With DFT (LDA), we obtain for neutral Ge on the In site (GeIn) (site 2 of 3) in trigonal GeIn3SbSe7 (space group P3m1, #156) (36-atom cell, from the pure elements) (remark: doubtful: it includes the strain energy of another functional's geometry) a formation enthalpy of 1.2 eV. With PET-MAD-S 1.6 (machine-learned potential), we obtain for a neutral Cu interstitial (Cu_i) in hexagonal TaMoS2Se2 (space group P-6m2, #187) (24-atom cell, from the pure elements) (remark: doubtful: it includes the strain energy of another functional's geometry) a formation enthalpy of 0.4 eV. With MACE-MPA-0 (machine-learned potential), we obtain for the neutral Cs vacancy (VCs) (site 2 of 2) in trigonal Cs3P2Cl9 (space group P-3m1, #164) (28-atom cell, from the pure elements) a formation enthalpy of 4.1 eV. Calculations on a neutral Li interstitial (Li_i) in monoclinic ordered Ge0.5Si2.5N4 (space group Pm, #6) (28-atom cell, from the pure elements) with DFT-PBE (remark: doubtful: it includes the strain energy of another functional's geometry) yield a formation enthalpy of 2.0 eV.